Calculations on titanium(IV) selenide (space group R-3m) with HSE06 yield an electronic density of states near the Fermi level (within about 0.2 eV) of 0.103 states/eV per atom.
Calculations on YTaAl4 (space group F-43m) (at the lattice parameters of ScTaAl4) with BEEF-vdW yield an electronic density of states near the Fermi level (within about 0.2 eV) of 0.305 states/eV per atom.
Calculations on NbZrAg (space group I4mm) with r2SCAN yield an electronic density of states near the Fermi level (within about 0.2 eV) of 0.782 states/eV per atom, an average Fermi velocity of 3.673 10⁵ m/s, a ħω_p (directional average) of 4.704 eV, an intraband plasma frequency ωp (E ∥ ab) of 4.624 eV, a c-axis unscreened plasma energy of 4.859 eV and a directionally averaged resistivity–mean free path product of 11.79 10⁻¹⁶ Ω m².
Calculations on Ru7Pt (space group Fmm2) with HSE06 yield an electronic density of states near the Fermi level (within about 0.2 eV) of 0.695 states/eV per atom.
Calculations on Sn7Sb (space group I-42m) with SCAN+rVV10 yield an electronic density of states near the Fermi level (within about 0.2 eV) of 0.501 states/eV per atom.
Calculations on Zr3CuPtNiAl3 (space group P-6) with PBEsol (remark: doubtful: the average over energy may be far from the value at the Fermi level itself, and can even change the other way) yield an electronic density of states near the Fermi level (within about 0.2 eV) of 0.511 states/eV per atom.
With LDA, we obtain for TiHfS2Se2 (space group P-3m1) (at a pressure of 6 GPa) an electronic density of states near the Fermi level (within about 0.2 eV) of 0.221 states/eV per atom.
With vdW-DF-C09, we obtain for rock-salt InP (space group Fm-3m) (-1% biaxial strain in the (110) plane) an electronic density of states near the Fermi level (within about 0.2 eV) of 0.549 states/eV per atom, an average Fermi velocity of 7.402 10⁵ m/s, an E_strain of 2.038 meV/atom and an average in-plane stress (σxx + σyy)/2 (tensile > 0) of -1.567 GPa.
With vdW-DF3-opt1, we obtain for T′-phase lanthanum copper oxide ((001) in-plane biaxial strain of +1%) an electronic density of states near the Fermi level (within about 0.2 eV) of 0.156 states/eV per atom, an E_strain of 2.584 meV/atom and an average in-plane stress (σxx + σyy)/2 (tensile > 0) of 3.180 GPa.
With vdW-DF, we obtain for AuSn2In (space group P4/mmm) an electronic density of states near the Fermi level (within about 0.2 eV) of 0.390 states/eV per atom and an average Fermi velocity of 11.63 10⁵ m/s.
With HSE06, we obtain for NaZr2PTe2 (space group R-3m) (on the lattice of NaZr2AsTe2) an electronic density of states near the Fermi level (within about 0.2 eV) of 0.216 states/eV per atom.
With WC, we obtain for ordered Zr0.25Ti0.75Ag (space group P4mm) an electronic density of states near the Fermi level (within about 0.2 eV) of 0.608 states/eV per atom.